Calculated properties

An inhibitor layer of 1-hexene (bound by BuCHCH2 → C6H11* + ½ H2) on bare Cu(111) surface (1.48 nm² supercell) was studied in RPBE//r2SCAN+rVV10 (remark: r2SCAN+rVV10 missed its lab check on layers' densities and losses), where its differential reaction energy per molecule between coverages of 0 and 0.7 nm⁻² equals 1.41 eV, its differential reaction energy per molecule between coverages of 0.7 and 1.3 nm⁻² equals 1.47 eV and its differential reaction energy per molecule between coverages of 1.3 and 2 nm⁻² equals 1.60 eV.